Computed values

crystal  symmetry  method  result
orthorhombic ordered Ge0.5Si0.5O2  Cmmm, No. 65  r2SCAN+D3(BJ)  direction-averaged optical dielectric constant 3.593; polarization-averaged long-wavelength refractive index 1.895
Cs2RbKS2  P-4m2  PBEsol  direction-averaged optical dielectric constant 3.441; polarization-averaged long-wavelength refractive index 1.855; optical birefringence (extraordinary minus ordinary) 0.000